DFT results

wolframite-type ZnMoO4
functional: MS-PBEl
remark: doubtful: it includes the strain energy of another functional's geometry
E_form: -1.67 eV/atom
experiment: ZnMoO4 (P-1): formation enthalpy -1139.7 kJ/mol

TiCo in Pm-3m, -1% biaxial strain in the (110) plane
functional: PBEsol+DMFT
largest screened d-shell local moment in the paramagnetic phase: 0.408 Bohr magnetons
max. d-shell μ_inst: 1.624 Bohr magnetons
mass enhancement factor: 1.566

La2MnAlO6 in R-3
functional: PBEsol+U
calculated VBM–CBM gap: 0.00 eV

RuNb3 in P21/m
functional: r2SCAN+rVV10
calculated VBM–CBM gap: 0.00 eV

ErFeC2 in Amm2
functional: HSE06 hybrid DFT
calculated VBM–CBM gap: 0.00 eV

Au2MnF6 in C2/m
functional: PET-OMat-S (machine-learned potential)
remark: without LO-TO splitting
ω_max(Γ): 642 1/cm

MgAu2SnSe4 in I-4
functional: DFT (PBEsol)
average volume per atom: 26.6 A^3/atom

Pd3Co2 in Cmmm, spins parallel
functional: HSE06 hybrid DFT
calculated VBM–CBM gap: 0.00 eV

IrAsTe in Pca21, -2.25% uniaxial strain along [010]
functional: r2SCAN meta-GGA
onset energy of strong light absorption (abs. coeff. 10/μm): 1.959 eV
R at 589 nm: 47.63 %
refractive index at 589 nm: 5.342
optical constant k at λ = 589 nm: 0.763
refractive index at 193 nm: 1.657
optical constant k at λ = 193 nm: 2.681

TiSnPtTe6 in Cm
functional: r2SCAN+rVV10
average volume per atom: 29.3 A^3/atom

LiNbIrAl in F-43m
functional: MS2
calculated smallest direct gap: 0.979 eV

Mn3CoFe6Ni6 in I4mm, -1.5% uniaxial strain along [001]
functional: DFT (PBEsol)
unit cell dimension a: 4.892 Å
length of lattice vector c: 14.52 Å
calculated density: 8.706 g/cm^3
mean distance to the closest neighbouring atom: 2.445 Å
min. Mn–1NN distance: 2.446 Å
d_max from Mn to its first coordination shell: 2.581 Å

Mg3CuN in Pm-3m
functional: TASK
average DOS within approximately ±0.2 eV of the Fermi level: 0.266 states/eV per atom

TiRhCoCu in Pmmm
functional: MACE-MPA-0 (machine-learned potential)
polycrystalline shear modulus in the Voigt-Reuss-Hill approximation: 84.69 GPa
Young's modulus (Voigt–Reuss–Hill average): 222.4 GPa
polycrystalline Poisson's ratio ν (Hill average): 0.313
speed of sound (longitudinal, polycrystalline): 5.958 km/s
shear sound speed (polycrystalline): 3.107 km/s
Debye temperature from elastic constants: 441.0 K

AuSnSb in F-43m
functional: DFT-LDA
E_form: -0.07 eV/atom

Pd7In in I4/mmm, -4.5% uniaxial strain along [001]
functional: r2SCAN meta-GGA
mean transverse strain ε_trans: 2.160 %

Sc5HfMn4 in P4/mmm
functional: DFT (PBEsol)
E_form: 0.14 eV/atom

MgZrCoIn in F-43m
functional: SevenNet-0 (machine-learned potential)
bulk modulus K: 114 GPa

Sn2Cr3Te8 in C2/m
functional: MACE-MPA-0 (machine-learned potential)
polycrystalline shear modulus in the Voigt-Reuss-Hill approximation: 12.35 GPa
Young's modulus (Voigt–Reuss–Hill average): 31.79 GPa
polycrystalline Poisson's ratio ν (Hill average): 0.287
speed of sound (longitudinal, polycrystalline): 2.634 km/s
shear sound speed (polycrystalline): 1.441 km/s
Debye temperature from elastic constants: 153.3 K

CoNi3 in I4/mmm
functional: PET-OMat-S (machine-learned potential)
elastic stiffness coefficient c44: 134.9 GPa
polycrystalline Poisson's ratio ν (Hill average): 0.284
speed of sound (longitudinal, polycrystalline): 5.955 km/s
shear sound speed (polycrystalline): 3.271 km/s
Debye temperature from elastic constants: 491.5 K

Ag2ZnSiS4 in Pc, -1.5% uniaxial strain along [010]
functional: SCAN+rVV10
calculated VBM–CBM gap: 2.12 eV
experiment: unstrained Ag2ZnSiS4 (monoclinic, Pc): band gap 3.28 eV (direct)

Cs4Sn2Cl4IBr3 in Amm2
functional: DD-RSH-CAM
remark: doubtful: the k-mesh, or the interpolation on it, may be too coarse
onset energy of strong light absorption (abs. coeff. 10/μm): 3.056 eV
R at 589 nm: 10.89 %
refractive index at 589 nm: 1.985
optical constant k at λ = 589 nm: 0.000

ScCuPb in P-62m, -0.8% biaxial strain in the (10-10) plane
functional: PET-MAD-S 1.6 (machine-learned potential)
E(ε) − E(0): 1.246 meV atom⁻¹
half-trace of the in-plane stress tensor (compression negative): -1.199 GPa

Co2As in I4/mmm
functional: SevenNet-l3i5 (machine-learned potential)
polycrystalline shear modulus in the Voigt-Reuss-Hill approximation: 43.69 GPa
Young's modulus (Voigt–Reuss–Hill average): 119.8 GPa
frequency of the highest optical mode at Γ in the computed cell: 264.3 1/cm
polycrystalline Poisson's ratio ν (Hill average): 0.371
speed of sound (longitudinal, polycrystalline): 5.148 km/s
shear sound speed (polycrystalline): 2.330 km/s